Calculations on an O atom (bonded to 1 In and 3 Zn; 3.18 Å from the defect) at an O vacancy holding two H (charge +2; as one H on metal and a hydroxyl; the missing O was bonded to 2 In and 2 Zn; nearest metals Zn at 1.9 Å, Zn at 2.0 Å, In at 2.3 Å, In at 2.7 Å and Ga at 3.5 Å) in a-InGaZnO$_{4}$ at a low density of 5.24 g/cm³ with r²SCAN (remark: such values missed their lab check; a learned potential made the glass) yield a ¹⁷O quadrupolar coupling constant C_Q of 2.73 MHz and an asymmetry η$_{Q}$ of the quadrupole coupling tensor of 0.55.